* Ba2Hf2P3F3 [P-6m2]: GGA-PBE electronic density of states near the Fermi level (within about 0.2 eV) 0.202 states/eV per atom
* TaNb2P3 [Cm]: r²SCAN atomic volume 15.9 Å³ per atom
* Zr3CN2 [P-3m1], biaxially strained by +1.5% in the (11-20) plane: GGA-PBEsol (11-20) out-of-plane strain -0.904 %
* ScGa3C [Pm-3m]: SCAN atomic volume 16.1 Å³ per atom